Calculations on orthorhombic SrB4O7 (strontium tetraborate) (Pmn2_1) with r²SCAN yield a formation energy of -2.8 eV per atom. Measurements on it find a formation enthalpy of -3332.6 kJ/mol (orthorhombic, 298 K).
Calculations on trigonal Ca2SeBr2 (P-3m1) with r²SCAN+rVV10 yield a formation energy of -2.3 eV per atom.
Calculations on a random alloy of Cu2Mg0.5Mn0.5SiSe4 (Pmn21) with r²SCAN yield a formation energy of -0.6 eV per atom.
With r²SCAN, we obtain for CaRu2As2 (I4/mmm) a formation energy of -0.7 eV per atom.